- Ti3Mn2Ru [#123]: r2SCAN real permittivity ε′ at 633 nm 6.2, ε_2 at 633 nm 21
- Sc6Ge2PS3 [#12]: r2SCAN real permittivity ε′ at 633 nm 4.7, ε_2 at 633 nm 13